We ran r2SCAN+U on FeCu2F6 [No. 2] and found that its D_calc is 3.85 g cm⁻³. We ran r²SCAN on InGeSi [No. 139] and found that its D_calc is 5.41 g cm⁻³, its formation energy with respect to competing phases is 257 meV/atom, its crystal binding energy relative to isolated atoms is 3.39 eV per atom and its N(EF) is 0.31 per eV per atom. We ran PBEsol on cubic tetranickel nitride and found that its D_calc is 8.34 g cm⁻³ and its N(EF) is 1.51 per eV per atom. We ran r²SCAN on RuTi4Ge [No. 156] and found that its D_calc is 6.55 g cm⁻³, its formation energy with respect to competing phases is 51 meV/atom, its crystal binding energy relative to isolated atoms is 5.39 eV per atom and its N(EF) is 0.37 per eV per atom. We ran r²SCAN on Mg2Y2O5 [No. 2] and found that its D_calc is 4.54 g cm⁻³, its formation energy with respect to competing phases is 104 meV/atom and its crystal binding energy relative to isolated atoms is 6.24 eV per atom. We ran r²SCAN on Be2SiON2 [No. 119] and found that its D_calc is 3.18 g cm⁻³, its formation energy with respect to competing phases is 31 meV/atom and its crystal binding energy relative to isolated atoms is 6.01 eV per atom. We ran r²SCAN on Th2OsAl3 [P63/mmc] and found that its D_calc is 10.04 g cm⁻³, its formation energy with respect to competing phases is 28 meV/atom, its crystal binding energy relative to isolated atoms is 5.64 eV per atom and its N(EF) is 0.64 per eV per atom. When InAlB2O6 [No. 148] is calculated with r²SCAN, the D_calc is 4.72 g cm⁻³, the formation energy with respect to competing phases is -7 meV/atom and the crystal binding energy relative to isolated atoms is 6.17 eV per atom. When LaCu2Au4 [Pnma] is calculated with r²SCAN, the D_calc is 13.54 g cm⁻³, the formation energy with respect to competing phases is 27 meV/atom, the crystal binding energy relative to isolated atoms is 4.08 eV per atom and the N(EF) is 0.40 per eV per atom. When Sc7N [No. 194] is calculated with r²SCAN, the D_calc is 3.17 g cm⁻³, the formation energy with respect to competing phases is 32 meV/atom, the crystal binding energy relative to isolated atoms is 4.64 eV per atom and the N(EF) is 0.73 per eV per atom. We ran r2SCAN+rVV10 on HfInSbS5 [No. 12] and found that its D_calc is 5.07 g cm⁻³ and its crystal binding energy relative to isolated atoms is 4.43 eV per atom. When Ti8Mg6N7 [No. 162] is calculated with r²SCAN, the D_calc is 3.75 g cm⁻³, the formation energy with respect to competing phases is 110 meV/atom, the crystal binding energy relative to isolated atoms is 5.10 eV per atom and the N(EF) is 0.46 per eV per atom.